DFT results

Q: What does DFT-PBEsol give for orthorhombic RuNi₅Cu₂ (space group Immm, no. 71)?
A: The magnetic moment is 0.20 μB per atom.

Task: estimate the r²SCAN+D3(BJ) result for a 2D form of monoclinic HfPt₄S₄Se₆ (space group C2/m, no. 12) (2-layer slab).
Answer: ionization energy 5.65 eV

Q: What does PBEsol+DMFT give for the (110) surface of FeRhCoGa (space group F-43m) (6.2 Å film)?
A: The largest lasting moment of a d shell in the paramagnet is 2.805 μB and the largest instantaneous moment of a d shell is 2.950 μB.

Q: What does DFT-PBEsol give for a neutral vacancy on the Au sublattice in triclinic MgAuF₅ (space group P1̄, no. 2) (28-atom cell, chemical potentials of the pure elements)?
A: The formation energy is 6.14 eV.

Q: What does DFT-PBEsol give for a neutral Sc-on-Sb antisite defect in hexagonal Sc₁₀Ga₃Sb₃ (space group P6̄2m, no. 189) (32-atom cell, chemical potentials of the pure elements)?
A: The formation energy is 3.72 eV.

Task: estimate the DFT-HSE06 result for rhombohedral GeHfO₃ (space group R3m, no. 160).
Answer: theoretical widest gap near the Fermi level 4.752 eV and theoretical gap between filled and empty levels 4.752 eV

Q: What does DFT-r2SCAN give for the monoclinic Au₂Pd₃Sn₂(100) surface (space group C2/m, no. 12) (9.0 Å thick)?
A: The surface energy is 1.13 J/m².

Task: estimate the r²SCAN+rVV10 result for Sc substituting for Zr in ZrRuI6 (space group P31m) (1 in 6).
Answer: net spin moment of the cell 1 μB and largest spin moment on one atom 0.260 μB

Task: estimate the DFT-PBEsol result for cubic YPdZn₄ (space group F4̄3m, no. 216).
Answer: density of states within about 0.4 eV of the Fermi level 0.554 states/eV per atom

Q: What does r²SCAN+D4 give for a B atom occupying a C lattice site in a sheet of LiCN₄H₂O (1/4 substitution)?
A: The theoretical widest gap near the Fermi level is 2.868 eV and the theoretical gap between filled and empty levels is 0.858 eV.

Q: What does DFT-HSE06 give for the monoclinic ordered Cd₀.₄Zn₀.₆S(100) surface (space group C2, no. 5) (4.4 Å thick)?
A: The surface energy is 0.73 J/m².

Q: What does DFT (LDA) give for a neutral vacancy on the Ta sublattice in hexagonal TaWSe₄ (space group P6̄m2, no. 187) (24-atom cell, chemical potentials of the pure elements) (remark: doubtful: it includes the strain energy of another functional's geometry)?
A: The formation energy is 3.86 eV.

Q: What does PBEsol+DMFT give for hexagonal Pd₃Ni₇ (space group P6̄m2, no. 187)?
A: The largest lasting moment of a d shell in the paramagnet is 0.538 μB and the largest instantaneous moment of a d shell is 1.058 μB.

Task: estimate the DFT-r2SCAN result for the orthorhombic Co₃PdNi(001) surface (space group Cmcm, no. 63) (6.0 Å thick).
Answer: magnetic moment 1.36 μB per atom

Task: estimate the DFT-PBEsol result for a neutral vacancy on the Zr sublattice (site 1 of 2) in trigonal ordered Zr₀.₅Ti₀.₅N (space group P3̄m1, no. 164) (cell size N_atoms = 48).
Answer: density of states within about 0.4 eV of the Fermi level 0.345 states/eV per atom

Q: What does r²SCAN+SOC give for the tetragonal TiTa₈(100) surface (space group I4/mmm, no. 139) (9.8 Å thick) (remark: doubtful: it includes the strain energy of another functional's geometry)?
A: The surface energy is 2.69 J/m².